At the r2SCAN level, an In atom (bonded to 5 O at 2.09 to 2.23 Å) in non-crystalline InGaZnO$_4$ formed by cooling at 3 kelvin per picosecond (defect-free, quenched sample 1) (remark: such values missed their lab check, which had only other elements; a learned potential made the glass) shows a quadrupole coupling constant C_Q of ¹¹⁵In of 372 MHz and a η (EFG) of 0.19.